Relaxed structures from a DFT study of these cases:
- a 2-atom Nb cluster on bare GaAs(110)
- a single Nb adatom on bare GaAs(110)
- a 3-atom Nb cluster on bare GaAs(110)
- a 4-atom Nb cluster on bare GaAs(110)
- a 5-atom Nb cluster on bare GaAs(110)
- a 6-atom Nb cluster on bare GaAs(110)

They can include metastable forms and reference structures, such as a clean host or a free molecule. Learned potentials proposed many of the starting structures, and made any amorphous part.

A slab (As30Ga30Nb, net moment 3 μB), relaxed in r2SCAN+rVV10 with the first 24 atoms held:
61
Lattice="11.9803 0 0 0 11.2952 0 0 0 27" pbc="T T F"
As 1.997 1.584 2
As 5.99 1.584 2
As 9.984 1.584 2
As 1.997 7.231 2
As 5.99 7.231 2
As 9.984 7.231 2
Ga 0 0.396 2.671
Ga 3.993 0.396 2.671
Ga 7.987 0.396 2.671
Ga 0 6.044 2.671
Ga 3.993 6.044 2.671
Ga 7.987 6.044 2.671
Ga 1.997 2.787 4.159
Ga 5.99 2.787 4.159
Ga 9.984 2.787 4.159
As 0 4.21 4.238
As 3.993 4.21 4.238
As 7.987 4.21 4.238
Ga 1.997 8.434 4.159
Ga 5.99 8.434 4.159
Ga 9.984 8.434 4.159
As 0 9.858 4.238
As 3.993 9.858 4.238
As 7.987 9.858 4.238
As 9.99 1.315 6.125
Ga 3.997 0.001 6.239
As 2.003 1.447 6.244
As 5.988 1.442 6.241
Ga 3.991 5.65 6.242
Ga 7.996 5.66 6.231
Ga 11.965 5.661 6.238
As 1.991 7.089 6.245
As 5.991 7.082 6.243
As 9.979 7.093 6.23
Ga 0.053 11.254 6.244
Ga 7.94 11.247 6.252
Ga 9.905 2.693 8.06
As 4.004 4.229 8.248
As 11.939 4.218 8.242
As 8 4.272 8.22
As 4.021 9.861 8.23
Ga 1.993 2.812 8.321
Ga 6.031 2.808 8.314
Ga 9.98 8.368 8.347
Ga 2.006 8.468 8.314
As 7.995 9.837 8.269
As 11.957 9.857 8.255
Ga 6.008 8.385 8.354
Ga 3.993 0.404 9.789
Ga 7.916 0.419 9.784
Ga 0.039 0.451 9.752
Ga 0.018 6.129 9.842
Ga 3.969 6.06 9.834
Nb 9.819 4.366 10.2
As 9.957 1.608 10.363
As 2.01 1.614 10.486
As 5.963 1.628 10.488
As 9.912 7.142 10.455
As 2.002 7.277 10.478
Ga 7.635 5.622 10.639
As 5.881 7.306 10.553

A slab (As30Ga30Nb, net moment 1 μB), relaxed in r2SCAN+rVV10 with the first 24 atoms held:
61
Lattice="11.9803 0 0 0 11.2952 0 0 0 27" pbc="T T F"
As 1.997 1.584 2
As 5.99 1.584 2
As 9.984 1.584 2
As 1.997 7.231 2
As 5.99 7.231 2
As 9.984 7.231 2
Ga 0 0.396 2.671
Ga 3.993 0.396 2.671
Ga 7.987 0.396 2.671
Ga 0 6.044 2.671
Ga 3.993 6.044 2.671
Ga 7.987 6.044 2.671
Ga 1.997 2.787 4.159
Ga 5.99 2.787 4.159
Ga 9.984 2.787 4.159
As 0 4.21 4.238
As 3.993 4.21 4.238
As 7.987 4.21 4.238
Ga 1.997 8.434 4.159
Ga 5.99 8.434 4.159
Ga 9.984 8.434 4.159
As 0 9.858 4.238
As 3.993 9.858 4.238
As 7.987 9.858 4.238
As 9.984 6.965 6.131
Ga 3.993 0.002 6.25
Ga 8.003 0.01 6.23
Ga 11.964 0.011 6.229
As 1.989 1.434 6.245
As 5.999 1.434 6.245
As 9.983 1.451 6.23
Ga 0.05 5.609 6.246
Ga 3.992 5.635 6.249
Ga 7.936 5.609 6.247
As 2.006 7.092 6.245
As 5.979 7.091 6.244
Ga 9.984 8.363 8.067
As 3.993 4.191 8.244
As 8.037 9.922 8.219
As 11.929 9.926 8.221
Ga 1.982 2.747 8.349
Ga 6.005 2.747 8.349
Ga 9.985 2.803 8.291
As 0.004 4.227 8.287
As 7.984 4.226 8.287
Ga 1.953 8.481 8.303
Ga 6.034 8.479 8.303
As 3.994 9.89 8.265
Ga 0.04 6.127 9.792
Ga 3.993 6.057 9.776
Ga 7.947 6.127 9.791
Ga 3.994 0.431 9.864
Nb 9.983 10.333 10.166
As 9.986 1.464 10.351
As 9.983 7.338 10.362
As 2.058 1.648 10.549
As 5.928 1.65 10.549
As 2.023 7.29 10.477
As 5.964 7.29 10.477
Ga 0.372 11.222 10.572
Ga 7.616 11.227 10.566

A slab (As30Ga30Nb, net moment 3 μB), relaxed in PBEsol with the first 24 atoms held:
61
Lattice="11.9803 0 0 0 11.2952 0 0 0 27" pbc="T T F"
As 1.997 1.584 2
As 5.99 1.584 2
As 9.984 1.584 2
As 1.997 7.231 2
As 5.99 7.231 2
As 9.984 7.231 2
Ga 0 0.396 2.671
Ga 3.993 0.396 2.671
Ga 7.987 0.396 2.671
Ga 0 6.044 2.671
Ga 3.993 6.044 2.671
Ga 7.987 6.044 2.671
Ga 1.997 2.787 4.159
Ga 5.99 2.787 4.159
Ga 9.984 2.787 4.159
As 0 4.21 4.238
As 3.993 4.21 4.238
As 7.987 4.21 4.238
Ga 1.997 8.434 4.159
Ga 5.99 8.434 4.159
Ga 9.984 8.434 4.159
As 0 9.858 4.238
As 3.993 9.858 4.238
As 7.987 9.858 4.238
As 9.992 1.293 6.108
Ga 3.996 0 6.244
As 5.988 1.443 6.244
Ga 3.99 5.658 6.243
Ga 7.996 5.675 6.219
Ga 11.968 5.668 6.239
As 9.982 7.102 6.24
As 2.006 1.454 6.251
As 1.992 7.101 6.252
As 5.989 7.094 6.251
Ga 0.065 11.247 6.253
Ga 7.934 11.237 6.264
Ga 9.899 2.671 8.038
As 4.001 4.225 8.243
As 11.922 4.212 8.239
As 8 4.267 8.204
As 4.028 9.863 8.242
Ga 1.987 2.807 8.334
Ga 6.026 2.798 8.321
Ga 2.007 8.471 8.329
As 8.002 9.839 8.297
As 11.956 9.866 8.28
Ga 6.011 8.382 8.375
Ga 9.99 8.363 8.368
Ga 0.034 0.507 9.736
Ga 3.994 0.427 9.789
Ga 7.919 0.472 9.765
Ga 0.015 6.122 9.829
Ga 3.963 6.061 9.825
Nb 9.812 4.379 10.113
As 9.953 1.687 10.383
As 2.016 1.639 10.513
As 5.959 1.659 10.514
As 9.884 7.097 10.469
As 1.994 7.278 10.492
Ga 7.625 5.594 10.605
As 5.879 7.3 10.579

A slab (As30Ga30Nb, net moment 3 μB), relaxed in rev-vdW-DF2 with the first 24 atoms held:
61
Lattice="11.9803 0 0 0 11.2952 0 0 0 27" pbc="T T F"
As 1.997 1.584 2
As 5.99 1.584 2
As 9.984 1.584 2
As 1.997 7.231 2
As 5.99 7.231 2
As 9.984 7.231 2
Ga 0 0.396 2.671
Ga 3.993 0.396 2.671
Ga 7.987 0.396 2.671
Ga 0 6.044 2.671
Ga 3.993 6.044 2.671
Ga 7.987 6.044 2.671
Ga 1.997 2.787 4.159
Ga 5.99 2.787 4.159
Ga 9.984 2.787 4.159
As 0 4.21 4.238
As 3.993 4.21 4.238
As 7.987 4.21 4.238
Ga 1.997 8.434 4.159
Ga 5.99 8.434 4.159
Ga 9.984 8.434 4.159
As 0 9.858 4.238
As 3.993 9.858 4.238
As 7.987 9.858 4.238
As 9.991 1.309 6.159
As 2.003 1.462 6.294
As 5.989 1.457 6.288
Ga 3.991 5.643 6.284
Ga 7.999 5.658 6.263
Ga 11.966 5.655 6.278
As 1.992 7.101 6.29
As 5.992 7.095 6.29
As 9.982 7.11 6.276
Ga 0.063 11.237 6.29
Ga 7.931 11.23 6.299
Ga 3.997 11.288 6.283
Ga 9.897 2.663 8.136
As 4 4.239 8.329
As 11.923 4.23 8.321
As 8.007 4.294 8.301
As 4.032 9.862 8.309
As 11.955 9.86 8.338
Ga 1.983 2.797 8.424
Ga 6.034 2.795 8.412
Ga 2.008 8.453 8.408
As 7.998 9.843 8.358
Ga 9.98 8.34 8.455
Ga 6.017 8.355 8.462
Ga 3.995 0.398 9.925
Ga 7.911 0.431 9.922
Ga 0.046 0.462 9.878
Ga 0.012 6.108 10.008
Ga 3.96 6.055 9.982
Nb 9.814 4.364 10.255
As 9.959 1.657 10.521
As 5.956 1.668 10.65
As 9.862 7.125 10.607
As 1.99 7.314 10.635
As 2.016 1.645 10.651
As 5.881 7.332 10.723
Ga 7.602 5.562 10.824

A slab (As30Ga30Nb2), relaxed in r2SCAN+rVV10 with the first 24 atoms held:
62
Lattice="11.9803 0 0 0 11.2952 0 0 0 27" pbc="T T F"
As 1.997 1.584 2
As 5.99 1.584 2
As 9.984 1.584 2
As 1.997 7.231 2
As 5.99 7.231 2
As 9.984 7.231 2
Ga 0 0.396 2.671
Ga 3.993 0.396 2.671
Ga 7.987 0.396 2.671
Ga 0 6.044 2.671
Ga 3.993 6.044 2.671
Ga 7.987 6.044 2.671
Ga 1.997 2.787 4.159
Ga 5.99 2.787 4.159
Ga 9.984 2.787 4.159
As 0 4.21 4.238
As 3.993 4.21 4.238
As 7.987 4.21 4.238
Ga 1.997 8.434 4.159
Ga 5.99 8.434 4.159
Ga 9.984 8.434 4.159
As 0 9.858 4.238
As 3.993 9.858 4.238
As 7.987 9.858 4.238
Ga 8.011 0.044 6.198
Ga 11.952 0.045 6.198
Ga 3.989 0.081 6.228
As 6.016 1.46 6.244
As 1.958 7 6.177
As 6.026 6.998 6.176
As 9.985 7.046 6.234
As 1.965 1.464 6.25
As 9.981 1.507 6.276
Ga 3.991 5.614 6.266
Ga 8.014 5.577 6.264
Ga 11.955 5.575 6.265
As 3.99 9.638 7.98
Ga 1.899 8.364 8.174
Ga 6.079 8.361 8.173
Ga 9.983 8.467 8.245
As 8.003 9.883 8.162
As 11.958 9.889 8.165
As 0.06 4.233 8.34
As 3.988 4.243 8.316
As 7.922 4.234 8.339
Ga 2.054 2.67 8.446
Ga 5.921 2.672 8.43
Ga 9.981 2.855 8.396
Ga 3.987 0.895 9.103
Ga 8.021 0.376 9.798
Ga 11.938 0.379 9.808
Ga 3.988 6.166 9.757
Ga 8.024 6.19 9.774
Ga 11.931 6.186 9.781
Nb 2.823 10.045 10.382
Nb 5.162 10.046 10.379
As 9.977 1.564 10.502
As 2.018 7.362 10.477
As 5.958 7.363 10.479
As 9.977 7.403 10.496
As 1.958 1.346 10.678
As 6.022 1.352 10.656

A slab (As30Ga30Nb2), relaxed in r2SCAN+rVV10 with the first 24 atoms held:
62
Lattice="11.9803 0 0 0 11.2952 0 0 0 27" pbc="T T F"
As 1.997 1.584 2
As 5.99 1.584 2
As 9.984 1.584 2
As 1.997 7.231 2
As 5.99 7.231 2
As 9.984 7.231 2
Ga 0 0.396 2.671
Ga 3.993 0.396 2.671
Ga 7.987 0.396 2.671
Ga 0 6.044 2.671
Ga 3.993 6.044 2.671
Ga 7.987 6.044 2.671
Ga 1.997 2.787 4.159
Ga 5.99 2.787 4.159
Ga 9.984 2.787 4.159
As 0 4.21 4.238
As 3.993 4.21 4.238
As 7.987 4.21 4.238
Ga 1.997 8.434 4.159
Ga 5.99 8.434 4.159
Ga 9.984 8.434 4.159
As 0 9.858 4.238
As 3.993 9.858 4.238
As 7.987 9.858 4.238
Ga 4.036 0.02 6.19
Ga 11.937 0.021 6.189
Ga 4.012 5.617 6.248
Ga 11.96 5.617 6.247
As 1.996 7.015 6.19
As 6.004 7.067 6.242
As 9.97 7.069 6.244
Ga 7.987 0.007 6.251
As 1.996 1.438 6.287
As 6.002 1.465 6.256
As 9.97 1.466 6.256
Ga 7.987 5.606 6.259
As 4.081 9.875 8.125
As 11.898 9.88 8.127
Ga 1.998 8.39 8.202
As 0.011 4.211 8.276
As 3.981 4.213 8.278
As 7.986 4.165 8.264
Ga 6.038 8.411 8.318
Ga 9.94 8.414 8.321
As 7.988 9.918 8.293
Ga 5.959 2.738 8.404
Ga 10.012 2.738 8.403
Ga 1.996 2.763 8.458
Nb 2.004 11.07 8.957
Ga 7.988 6.009 9.816
Ga 4.061 6.071 9.818
Ga 11.914 6.069 9.818
Ga 7.985 0.418 9.971
As 1.997 7.238 10.433
As 6.024 7.268 10.511
As 9.952 7.267 10.512
As 6.024 1.652 10.607
As 9.946 1.652 10.606
As 1.993 1.795 10.73
Ga 4.126 0.164 10.93
Ga 11.845 0.164 10.918
Nb 1.995 9.998 11.029

A slab (As30Ga30Nb2, net moment 2 μB), relaxed in r2SCAN+rVV10 with the first 24 atoms held:
62
Lattice="11.9803 0 0 0 11.2952 0 0 0 27" pbc="T T F"
As 1.997 1.584 2
As 5.99 1.584 2
As 9.984 1.584 2
As 1.997 7.231 2
As 5.99 7.231 2
As 9.984 7.231 2
Ga 0 0.396 2.671
Ga 3.993 0.396 2.671
Ga 7.987 0.396 2.671
Ga 0 6.044 2.671
Ga 3.993 6.044 2.671
Ga 7.987 6.044 2.671
Ga 1.997 2.787 4.159
Ga 5.99 2.787 4.159
Ga 9.984 2.787 4.159
As 0 4.21 4.238
As 3.993 4.21 4.238
As 7.987 4.21 4.238
Ga 1.997 8.434 4.159
Ga 5.99 8.434 4.159
Ga 9.984 8.434 4.159
As 0 9.858 4.238
As 3.993 9.858 4.238
As 7.987 9.858 4.238
Ga 7.993 5.747 6.148
As 1.996 1.439 6.235
As 5.991 1.389 6.183
Ga 0.001 5.619 6.247
Ga 3.982 5.654 6.231
As 1.984 7.077 6.228
As 10.017 7.091 6.227
Ga 0.007 11.288 6.233
Ga 3.977 11.28 6.234
As 9.988 1.434 6.255
As 5.973 7.11 6.264
Ga 8.01 11.276 6.26
As 7.96 4.274 8.13
Ga 5.873 2.796 8.156
As 3.935 4.239 8.229
As 4.018 9.809 8.21
As 0.029 9.892 8.224
Ga 1.947 2.8 8.309
As 11.923 4.208 8.263
Ga 1.99 8.429 8.3
Ga 10.039 8.44 8.291
As 8.026 9.836 8.25
Ga 10.02 2.611 8.444
Ga 6.047 8.384 8.417
Ga 3.736 0.316 9.758
Ga 11.773 0.44 9.808
Ga 4.052 6.05 9.842
Ga 0.028 6.067 9.821
Ga 8.299 0.196 9.992
As 5.897 1.333 10.242
Ga 8.125 5.836 10.22
Nb 7.84 2.925 10.253
As 10.054 7.307 10.442
As 1.897 1.615 10.469
As 2.041 7.24 10.461
As 6.062 7.169 10.549
Nb 9.953 1.903 11.027
As 8.895 4.19 12.065

A slab (As30Ga30Nb2), relaxed in r2SCAN+rVV10 with the first 24 atoms held:
62
Lattice="11.9803 0 0 0 11.2952 0 0 0 27" pbc="T T F"
As 1.997 1.584 2
As 5.99 1.584 2
As 9.984 1.584 2
As 1.997 7.231 2
As 5.99 7.231 2
As 9.984 7.231 2
Ga 0 0.396 2.671
Ga 3.993 0.396 2.671
Ga 7.987 0.396 2.671
Ga 0 6.044 2.671
Ga 3.993 6.044 2.671
Ga 7.987 6.044 2.671
Ga 1.997 2.787 4.159
Ga 5.99 2.787 4.159
Ga 9.984 2.787 4.159
As 0 4.21 4.238
As 3.993 4.21 4.238
As 7.987 4.21 4.238
Ga 1.997 8.434 4.159
Ga 5.99 8.434 4.159
Ga 9.984 8.434 4.159
As 0 9.858 4.238
As 3.993 9.858 4.238
As 7.987 9.858 4.238
As 9.99 1.299 6.142
As 1.988 1.429 6.245
Ga 0.011 5.692 6.196
Ga 3.967 5.66 6.238
Ga 7.995 5.697 6.186
As 1.993 7.13 6.244
As 9.989 7.106 6.25
Ga 3.971 11.285 6.242
As 5.958 1.447 6.265
As 5.975 7.088 6.266
Ga 0.037 11.216 6.26
Ga 7.916 11.243 6.258
Ga 10.367 2.701 8.032
As 8.383 4.243 8.133
As 4.004 4.268 8.249
As 0.152 4.377 8.201
As 3.956 9.874 8.247
Ga 2.022 2.825 8.295
As 7.972 9.821 8.25
As 11.899 9.837 8.306
Ga 5.982 2.801 8.355
Ga 9.93 8.317 8.426
Ga 1.948 8.422 8.379
Ga 5.955 8.427 8.369
Ga 7.849 0.594 9.434
Ga 11.969 0.5 9.738
Ga 3.889 0.381 9.867
Ga 3.937 6.095 9.87
Nb 10 4.529 10.059
Nb 7.603 2.93 10.312
As 1.945 1.674 10.491
As 10.121 1.958 10.509
Ga 0.291 5.631 10.533
Ga 7.6 5.675 10.457
As 9.774 7.075 10.524
As 2.01 7.331 10.576
As 5.871 7.335 10.553
As 5.8 1.275 11.005

A slab (As30Ga30Nb2), relaxed in PBEsol with the first 24 atoms held:
62
Lattice="11.9803 0 0 0 11.2952 0 0 0 27" pbc="T T F"
As 1.997 1.584 2
As 5.99 1.584 2
As 9.984 1.584 2
As 1.997 7.231 2
As 5.99 7.231 2
As 9.984 7.231 2
Ga 0 0.396 2.671
Ga 3.993 0.396 2.671
Ga 7.987 0.396 2.671
Ga 0 6.044 2.671
Ga 3.993 6.044 2.671
Ga 7.987 6.044 2.671
Ga 1.997 2.787 4.159
Ga 5.99 2.787 4.159
Ga 9.984 2.787 4.159
As 0 4.21 4.238
As 3.993 4.21 4.238
As 7.987 4.21 4.238
Ga 1.997 8.434 4.159
Ga 5.99 8.434 4.159
Ga 9.984 8.434 4.159
As 0 9.858 4.238
As 3.993 9.858 4.238
As 7.987 9.858 4.238
Ga 3.977 0.009 6.237
As 9.987 1.306 6.151
Ga 0.002 5.683 6.193
Ga 3.96 5.672 6.232
Ga 7.987 5.702 6.177
As 1.981 7.133 6.249
As 1.982 1.44 6.254
As 5.963 1.471 6.285
As 5.969 7.097 6.275
As 9.987 7.104 6.252
Ga 0.032 11.213 6.266
Ga 7.912 11.243 6.265
Ga 10.456 2.64 8.096
As 8.449 4.225 8.108
As 0.162 4.419 8.24
As 3.952 9.862 8.228
Ga 2.019 2.834 8.314
As 3.991 4.298 8.255
As 7.982 9.804 8.256
As 11.895 9.842 8.319
Ga 5.966 2.853 8.371
Ga 9.942 8.3 8.433
Ga 1.939 8.42 8.388
Ga 5.957 8.423 8.392
Ga 7.973 0.656 9.324
Ga 11.932 0.59 9.658
Ga 3.825 0.422 9.769
Ga 3.941 6.128 9.879
Nb 10.02 4.593 10.02
Nb 7.697 2.967 10.286
As 1.926 1.696 10.513
Ga 7.597 5.666 10.457
As 10.169 2.074 10.63
Ga 0.299 5.684 10.58
As 9.754 7.103 10.56
As 2.03 7.383 10.61
As 5.883 7.352 10.588
As 5.77 1.457 10.771

A slab (As30Ga30Nb2), relaxed in rev-vdW-DF2 with the first 24 atoms held:
62
Lattice="11.9803 0 0 0 11.2952 0 0 0 27" pbc="T T F"
As 1.997 1.584 2
As 5.99 1.584 2
As 9.984 1.584 2
As 1.997 7.231 2
As 5.99 7.231 2
As 9.984 7.231 2
Ga 0 0.396 2.671
Ga 3.993 0.396 2.671
Ga 7.987 0.396 2.671
Ga 0 6.044 2.671
Ga 3.993 6.044 2.671
Ga 7.987 6.044 2.671
Ga 1.997 2.787 4.159
Ga 5.99 2.787 4.159
Ga 9.984 2.787 4.159
As 0 4.21 4.238
As 3.993 4.21 4.238
As 7.987 4.21 4.238
Ga 1.997 8.434 4.159
Ga 5.99 8.434 4.159
Ga 9.984 8.434 4.159
As 0 9.858 4.238
As 3.993 9.858 4.238
As 7.987 9.858 4.238
As 9.986 1.314 6.193
Ga 0.005 5.665 6.241
Ga 7.99 5.686 6.219
As 1.982 1.446 6.294
As 5.966 1.476 6.314
Ga 3.957 5.658 6.272
As 1.982 7.143 6.289
As 5.969 7.096 6.31
As 9.991 7.109 6.294
Ga 0.033 11.203 6.304
Ga 7.912 11.23 6.302
Ga 3.977 11.293 6.281
Ga 10.425 2.634 8.179
As 8.415 4.243 8.214
As 4 4.309 8.333
As 0.155 4.413 8.321
As 7.988 9.789 8.31
As 3.964 9.882 8.317
Ga 2.026 2.817 8.4
Ga 5.989 2.841 8.442
As 11.894 9.835 8.384
Ga 9.942 8.26 8.536
Ga 1.947 8.412 8.474
Ga 5.957 8.402 8.464
Ga 7.908 0.59 9.501
Ga 11.966 0.536 9.828
Ga 3.893 0.368 10.007
Ga 3.938 6.129 10.021
Nb 9.993 4.574 10.147
Nb 7.627 2.919 10.422
Ga 7.534 5.624 10.637
As 1.959 1.708 10.651
As 10.142 2.026 10.725
Ga 0.305 5.638 10.724
As 9.738 7.092 10.708
As 2.006 7.4 10.74
As 5.879 7.398 10.72
As 5.835 1.298 11.153

A slab (As30Ga30Nb2), relaxed in PBEsol with the first 24 atoms held:
62
Lattice="11.9803 0 0 0 11.2952 0 0 0 27" pbc="T T F"
As 1.997 1.584 2
As 5.99 1.584 2
As 9.984 1.584 2
As 1.997 7.231 2
As 5.99 7.231 2
As 9.984 7.231 2
Ga 0 0.396 2.671
Ga 3.993 0.396 2.671
Ga 7.987 0.396 2.671
Ga 0 6.044 2.671
Ga 3.993 6.044 2.671
Ga 7.987 6.044 2.671
Ga 1.997 2.787 4.159
Ga 5.99 2.787 4.159
Ga 9.984 2.787 4.159
As 0 4.21 4.238
As 3.993 4.21 4.238
As 7.987 4.21 4.238
Ga 1.997 8.434 4.159
Ga 5.99 8.434 4.159
Ga 9.984 8.434 4.159
As 0 9.858 4.238
As 3.993 9.858 4.238
As 7.987 9.858 4.238
Ga 4.044 0.03 6.184
Ga 7.987 0.016 6.247
Ga 11.93 0.03 6.184
As 1.997 7.031 6.209
As 5.999 7.061 6.242
As 9.975 7.061 6.242
As 1.997 1.438 6.294
As 6.007 1.481 6.261
As 9.966 1.481 6.261
Ga 4.002 5.609 6.262
Ga 7.987 5.604 6.265
Ga 11.972 5.609 6.262
As 4.11 9.901 8.136
As 11.863 9.901 8.136
Ga 1.997 8.406 8.235
As 0.025 4.197 8.299
As 3.968 4.197 8.299
As 7.987 4.164 8.276
Ga 6.05 8.396 8.317
Ga 9.923 8.395 8.317
As 7.987 9.921 8.287
Ga 5.962 2.735 8.422
Ga 10.012 2.735 8.423
Ga 1.997 2.711 8.506
Nb 1.996 11.086 8.855
Ga 7.987 6.026 9.812
Ga 4.061 6.096 9.803
Ga 11.913 6.096 9.803
Ga 7.987 0.425 9.96
As 1.997 7.259 10.47
As 6.024 7.29 10.527
As 9.95 7.291 10.527
As 6.022 1.642 10.623
As 9.952 1.642 10.624
As 1.997 1.674 10.763
Ga 4.16 0.083 10.851
Ga 11.814 0.083 10.852
Nb 1.997 9.993 10.933

A slab (As30Ga30Nb2), relaxed in rev-vdW-DF2 with the first 24 atoms held:
62
Lattice="11.9803 0 0 0 11.2952 0 0 0 27" pbc="T T F"
As 1.997 1.584 2
As 5.99 1.584 2
As 9.984 1.584 2
As 1.997 7.231 2
As 5.99 7.231 2
As 9.984 7.231 2
Ga 0 0.396 2.671
Ga 3.993 0.396 2.671
Ga 7.987 0.396 2.671
Ga 0 6.044 2.671
Ga 3.993 6.044 2.671
Ga 7.987 6.044 2.671
Ga 1.997 2.787 4.159
Ga 5.99 2.787 4.159
Ga 9.984 2.787 4.159
As 0 4.21 4.238
As 3.993 4.21 4.238
As 7.987 4.21 4.238
Ga 1.997 8.434 4.159
Ga 5.99 8.434 4.159
Ga 9.984 8.434 4.159
As 0 9.858 4.238
As 3.993 9.858 4.238
As 7.987 9.858 4.238
Ga 4.024 0.006 6.234
Ga 11.949 0.007 6.234
As 1.997 7.032 6.23
Ga 7.987 0.002 6.292
As 1.997 1.453 6.328
As 5.998 1.474 6.3
As 9.976 1.474 6.3
Ga 4.01 5.603 6.294
Ga 7.987 5.599 6.305
Ga 11.963 5.603 6.294
As 6 7.08 6.291
As 9.974 7.08 6.291
As 4.084 9.918 8.244
As 11.891 9.919 8.244
As 7.986 4.165 8.342
Ga 1.997 8.392 8.281
As 0.025 4.203 8.359
As 3.968 4.203 8.359
Ga 6.036 8.393 8.419
Ga 9.939 8.394 8.42
As 7.987 9.934 8.38
Ga 5.956 2.717 8.498
Ga 10.018 2.717 8.498
Ga 1.996 2.707 8.578
Nb 1.998 11.094 9.096
Ga 7.987 5.998 9.954
Ga 4.065 6.057 9.951
Ga 11.909 6.057 9.951
Ga 7.986 0.424 10.121
As 1.996 7.271 10.559
As 6.022 7.294 10.671
As 9.951 7.294 10.671
As 6.024 1.703 10.769
As 9.949 1.704 10.768
As 1.996 1.784 10.919
Ga 4.168 0.119 11.106
Ga 11.805 0.12 11.104
Nb 1.996 10.003 11.167

A slab (As30Ga30Nb3, net moment 1 μB), relaxed in r2SCAN+rVV10 with the first 24 atoms held:
63
Lattice="11.9803 0 0 0 11.2952 0 0 0 27" pbc="T T F"
As 1.997 1.584 2
As 5.99 1.584 2
As 9.984 1.584 2
As 1.997 7.231 2
As 5.99 7.231 2
As 9.984 7.231 2
Ga 0 0.396 2.671
Ga 3.993 0.396 2.671
Ga 7.987 0.396 2.671
Ga 0 6.044 2.671
Ga 3.993 6.044 2.671
Ga 7.987 6.044 2.671
Ga 1.997 2.787 4.159
Ga 5.99 2.787 4.159
Ga 9.984 2.787 4.159
As 0 4.21 4.238
As 3.993 4.21 4.238
As 7.987 4.21 4.238
Ga 1.997 8.434 4.159
Ga 5.99 8.434 4.159
Ga 9.984 8.434 4.159
As 0 9.858 4.238
As 3.993 9.858 4.238
As 7.987 9.858 4.238
As 2.051 6.971 6.134
As 9.934 6.965 6.125
Ga 4.008 0.023 6.245
Ga 7.979 0.022 6.248
Ga 0.006 0.058 6.209
As 2.018 1.476 6.247
As 9.972 1.473 6.245
Ga 0.004 5.647 6.209
As 5.994 1.47 6.284
Ga 4.07 5.56 6.287
Ga 7.917 5.564 6.281
As 5.995 7.101 6.277
Ga 9.851 8.342 8.078
Ga 2.147 8.35 8.081
As 0.007 9.693 8.058
Ga 10.045 2.841 8.343
As 11.978 4.371 8.276
Ga 5.999 8.554 8.318
As 3.959 9.977 8.269
As 8.042 9.978 8.274
Ga 1.927 2.833 8.353
As 4.018 4.183 8.361
As 7.955 4.191 8.363
Ga 5.989 2.596 8.53
Ga 0.013 0.971 9.074
Ga 11.976 6.284 9.731
Ga 4.047 6.152 9.791
Ga 7.932 6.163 9.79
Nb 1.522 10.215 10.257
Nb 10.465 10.22 10.251
As 2.018 7.406 10.418
As 9.959 7.416 10.42
As 5.987 7.383 10.516
As 1.998 1.541 10.574
As 9.996 1.542 10.554
Ga 4.058 11.084 10.641
Ga 7.931 11.088 10.645
As 5.993 1.361 10.668
Nb 0.005 0.293 11.775

A slab (As30Ga30Nb3, net moment 1 μB), relaxed in r2SCAN+rVV10 with the first 24 atoms held:
63
Lattice="11.9803 0 0 0 11.2952 0 0 0 27" pbc="T T F"
As 1.997 1.584 2
As 5.99 1.584 2
As 9.984 1.584 2
As 1.997 7.231 2
As 5.99 7.231 2
As 9.984 7.231 2
Ga 0 0.396 2.671
Ga 3.993 0.396 2.671
Ga 7.987 0.396 2.671
Ga 0 6.044 2.671
Ga 3.993 6.044 2.671
Ga 7.987 6.044 2.671
Ga 1.997 2.787 4.159
Ga 5.99 2.787 4.159
Ga 9.984 2.787 4.159
As 0 4.21 4.238
As 3.993 4.21 4.238
As 7.987 4.21 4.238
Ga 1.997 8.434 4.159
Ga 5.99 8.434 4.159
Ga 9.984 8.434 4.159
As 0 9.858 4.238
As 3.993 9.858 4.238
As 7.987 9.858 4.238
As 5.992 1.302 6.12
As 1.996 1.379 6.202
As 9.989 1.375 6.199
Ga 0.006 5.631 6.245
Ga 3.975 5.768 6.153
Ga 8.016 5.77 6.154
As 5.995 7.114 6.242
As 1.951 7.133 6.266
As 10.039 7.137 6.268
Ga 3.962 11.202 6.3
Ga 8.019 11.202 6.299
Ga 0.002 11.253 6.275
Ga 5.995 2.703 8.032
As 3.951 4.214 8.067
As 8.037 4.208 8.067
Ga 1.989 2.729 8.236
Ga 10.001 2.72 8.232
As 0.001 4.193 8.235
Ga 5.989 8.437 8.323
As 4.02 9.902 8.338
As 7.964 9.901 8.34
Ga 2.036 8.497 8.362
Ga 9.948 8.5 8.369
As 0.007 9.982 8.386
Ga 11.975 6.039 9.823
Ga 0.006 0.61 9.996
As 6 1.073 10.177
Ga 3.922 5.813 10.198
Ga 8.045 5.817 10.197
Nb 4.453 3.13 10.318
Nb 7.536 3.138 10.325
As 9.806 1.65 10.474
As 2.173 1.668 10.484
As 1.981 7.233 10.468
As 5.98 7.213 10.491
As 9.989 7.231 10.477
Ga 3.897 10.913 10.727
Ga 8.095 10.915 10.722
Nb 5.985 4.743 11.585
